CrMoO₆ [Pm] | PET-OMAD-S+D3(BJ) (machine-learned potential) | volume: 14.2 Å³ per atom
BST50 (BaSrTi₂O₆) [Cm], +0.5% uniaxial deformation along [100] | PBEsol | lattice constant a: 5.622 Å | lattice constant b: 5.589 Å | lattice constant c: 7.860 Å | density: 5.602 g/cm³ | mean distance to the nearest neighbour: 2.057 Å | shortest distance from Sr to its first shell of neighbours: 2.674 Å
AgNi [P3m1] | EAM (force field) | lowest optical phonon at the zone centre (negative if imaginary): 57.74 cm⁻¹
GeSi3C4 [R3m], at 20 GPa | PBEsol | volume: 9.9 Å³ per atom
LiNaO₆Ta₂ [Cmmm] | MACE-MPA-0 (machine-learned potential) | volume: 12.0 Å³ per atom
CN₂Zr₃ [Immm], -1% uniaxial deformation along [001] | LDA | calculated band gap: 0.00 eV
SnWO5 [Amm2], -1% biaxial strain in the (010) plane | PBEsol | volume: 13.8 Å³ per atom
Rb2GeSe3 [C2/m], -2.4% uniaxial strain along [001] | PBE | hole mass (harmonic mean over directions): 1.437 m_e
CdS₃Si, 2D sheet | rev-vdW-DF2 | lattice constant a: 3.490 Å | mean distance to the nearest neighbour: 2.431 Å | height between the outermost atoms: 6.271 Å
Ba₃HfO₉Ti₂ [Amm2] | TPSS | calculated band gap: 2.49 eV
NbHfSiGe [Pmmm], at 10 GPa | AM05 | density of states within about 0.2 eV of the Fermi level: 0.393 states/eV per atom
Al₃As₅Ga₃Sb [P3m1], (0001) biaxial strain, ε = -2% | PET-OMat-S (machine-learned potential) (remark: without LO-TO splitting) | highest zone-center phonon: 369 cm⁻¹
Cu₅In₃O₄ [C2] | HSE06+D3(BJ) (remark: doubtful: the step to a band edge, which was taken from another method's bands, may not hold here) | calculated smallest direct gap: 0.711 eV
CSiSnTa [Pmm2], at a pressure of 7.5 GPa | r2SCAN | lattice constant a: 2.929 Å | lattice constant b: 3.013 Å | lattice constant c: 7.251 Å | density: 8.815 g/cm³ | mean distance to the nearest neighbour: 2.109 Å | shortest distance from Ta to its first shell of neighbours: 2.656 Å
half-Heusler LuPtBi [F-43m] | LDA+U | density of states within about 0.2 eV of the Fermi level: 0.060 states/eV per atom
Zn3InAlO6 [R3m], -2.4% uniaxial strain along [1-100] | PET-OMat-S (machine-learned potential) | energy relative to the unstrained cell: 3.120 meV/atom | uniaxial stress, positive in tension: -3.431 GPa
Hf₃NiSi₄ [Pm], (010) biaxial strain, ε = +1.5% | PBEsol | density of states within about 0.2 eV of the Fermi level: 0.496 states/eV per atom | energy relative to the unstrained cell: 4.268 meV/atom | mean in-plane stress, positive in tension: 2.659 GPa
GeSb₇Zr₄ [Pm] | LDA | density of states within about 0.4 eV of the Fermi level: 0.313 states/eV per atom
MgGeSb2 [Pna21], +1% biaxial strain in the (001) plane, other dimensions held | PBE | electron effective mass: 0.04 electron masses
KS₂Y [R3̄m], -1.5% uniaxial deformation along [11̄00] | PBE | lowest optical phonon at the zone centre (negative if imaginary): 99.65 cm⁻¹ | mean electronic relative permittivity: 4.803 | long-wavelength refractive index (mean over directions): 2.192
Pb3ZrTi2O9 [Pmm2], -4.5% biaxial strain in the (010) plane | PBEsol | energy relative to the unstrained cell: 38.24 meV/atom | mean in-plane stress, positive in tension: -11.15 GPa
AlInN₄Sc₂ [P4/mmm], with the lattice vectors of Sc₂GaAlN₄ | PET-OMAD-S (machine-learned potential) | elastic constant C44: 126.0 GPa | Poisson's ratio (Hill average): 0.245 | longitudinal speed of sound in a polycrystal: 8.759 km/s | transverse speed of sound in a polycrystal: 5.092 km/s | elastic Debye temperature: 776.3 K
LaNi₂PbS₆ [Fm3̄m] | PET-OMat-S (machine-learned potential) | longitudinal speed of sound in a polycrystal: 4.207 km/s | transverse speed of sound in a polycrystal: 1.434 km/s | elastic Debye temperature: 182.0 K
CGeSn₂ [Pmn2₁] | PBE | density of states within about 0.2 eV of the Fermi level: 0.089 states/eV per atom